Simulation summary

NiAs-type AlAs, -1% [0001] uniaxial strain by r2SCAN meta-GGA => average Poisson strain 0.242 %
Co$_2$BC$_3$ (Fmmm, #69) by DFT (PBEsol) => elastic Debye temperature θ$_D$ 796.8 K
Zn$_3$Bi$_2$S$_2$Cl$_8$ (C2/m, #12) by PBEsol+D3(BJ) => hole effective mass m$_h$* harmonically averaged over directions 1.401 m_0
ordered Ba$_2$CN$_2$BrI$_{0.5}$Cl$_{0.5}$ (P1, #1) by DFT (PBEsol) => ΔH$_f$ -1.53 eV per atom